ordered Ba0.5Ca0.5Be2N2 in P4/nbm, no. 125; DD-RSH-CAM with spin-orbit coupling; computed band gap 3.40 eV
Ba16Hf8S35 (barium hafnium sulfide) in C2, no. 5; HSE06; computed band gap 1.04 eV